{"formula": "MgLiCuSnS4", "sg": "I-4", "case": "+1% biaxial strain in the (001) plane", "xc": "DFT-r2SCAN", "computed smallest direct gap [eV]": 1.296}